Simulation summary

formula, symmetry, system, functional, remark, surface energy [J/m²]
Cu3Au-type PtCu3, -, (100) slab, DFT-r2SCAN, -, 1.91
LiZnAlAs2, P-4m2, (001) surface, DFT-r2SCAN, -, 0.78
Mn4SiSe8, F-43m, (100) slab, DFT-r2SCAN, -, 0.14
Ta2NbW2Re4, I4/mmm, (219) slab, DFT-r2SCAN, -, 3.40
SrCaAlTaO6, R3, (02-21) slab, DFT-r2SCAN, -, 1.46
Zr4W3Re5, R-3m, (02-21) slab, DFT-r2SCAN, -, 2.99
potassium trithioantimonate(III) (K3SbS3), P2_13, (111) slab, r2SCAN+rVV10, -, 0.40
Li2Mg3F8, P43212, (101) surface, r2SCAN+rVV10, perhaps lowered by a distortion, 0.49
Pd4SbTe6I, P3m1, (0001) slab, r2SCAN+rVV10, -, 0.27
Ca2HfO4, Pbam, (110) slab, DFT-r2SCAN, -, 1.29
NaNi2CoO6, I4_1/amd, "(001) slab, no spin", r2SCAN+U+rVV10, -, 1.35
Rh3In3Bi4, Im-3m, (211) slab, r2SCAN+rVV10, -, 0.66
Na2CuVSe4, C2, (20-1) surface, r2SCAN+rVV10, -, 0.21
Nb3WIr2Pt6, Amm2, (213) slab, DFT-r2SCAN, -, 2.49
LaNiZn, P-62m, "(21-31) slab, no spin", DFT-PBEsol, -, 1.17
Zr3In, I4/mmm, (001) slab, DFT-r2SCAN, -, 1.59